Computed values

compound & space group & case & functional & isotropic ¹³C hyperfine coupling constant [MHz] & b(¹³C) (where A∥ = a + 2b) [MHz] & ∫(ρ↑ − ρ↓) dV over the atom's Voronoi cell [electrons] \\
\hline
carbon & Fd-3m & substitutional S impurity (S_{C}), charge +1, spin 1/2, about C3v symmetry, nucleus: C with 3 C at 1.52 to 1.53 Å and 1 S at 1.82 Å, 1.82 Å from the atom with the most spin & PBEsol on HSE06 geometries & 173 & 14.4 & 0.127 \\
4H-silicon carbide & - & Be-Sc pair (Be_{Si}–Sc_{Si}), 4H polytype, charge 0, spin 1/2, on the quasi-cubic site of Si and the quasi-cubic site of Si, about C1 symmetry, nucleus: C with 4 Si at 1.87 to 1.89 Å, 3.62 Å from the atom with the most spin & PBEsol on HSE06 geometries & 7.65 & 2.69 & 0.025 \\